formula; case; functional; remark; ICOHP_avg,before of retained Ru–Ru back bonds for surface Ru that ends up bonded to 1 added I [eV]; mean ICOHP per intact Ru–Ru back bond in the modified surface, surface Ru carrying 1 added I [eV]
I-covered Ru(101̄0) at a coverage of 2.2 I atoms/nm², starting from the clean surface; surface area of 0.92 nm² per cell; r2SCAN+rVV10; "from a provisional projection; r2SCAN+rVV10's magnetism here may be an artefact"; -1.64; -1.57